Computed values

formula; system; method; remark; result
(2×1)-reconstructed Si(100) surface with each dimer atom capped by one Cl; "surface Si atom (bonded to 3 Si, and to C of the adsorbate; 1.9 Å below the adsorbate-free surface's top heavy atom) beside reacted AlMe2Cl (split into CH3AlCl2 (with Cl from the slab, with no bond to the surface) and CH3 (on Si)), coverage 0.85 per nm²"; r2SCAN ΔSCF on r2SCAN+rVV10 geometries; "its lab check passed, but had no case like this; other products may be lower"; "EB(Si 2p3/2) (adsorbate-free surface E_vac = 0, calibrated to one experimental line) 105.15 eV; XPS chemical shift of Si 2p3/2 from the substrate component 0.22 eV; Si 2p3/2 core-level shift excluding final-state screening, relative to the same line of the substrate 0.01 eV; Si 2p3/2 final-state shift vs. the substrate line 0.21 eV"
dried amorphous SiO2 substrate with exposed, strained silicon sites and 1.4 × 10¹⁴ free OH groups per cm²; "surface Si atom (bonded to 3 O, and to Cl of the adsorbate; 1.5 Å below the adsorbate-free surface's top heavy atom) beside reacted SiCl4 (split into Cl3Si (on O) and Cl (on Si)), coverage 0.69 per nm²"; PBEsol ΔSCF on r2SCAN+rVV10 geometries; "its lab check passed, but had no case like this; one small patch, and a learned potential made the glass; the surface is metastable, as it has a lower form; other products may be lower"; "EB(Si 2p3/2) (adsorbate-free surface E_vac = 0, calibrated to one experimental line) 108.88 eV; XPS chemical shift of Si 2p3/2 from the substrate component 0.31 eV"